Calculated properties

LaSnS3 in Pnma
functional: DFT-r2SCAN
3p-projected electron count per S site in the occupied bands: 4.6
occupied S 3p band center relative to the Fermi level: -3.69 eV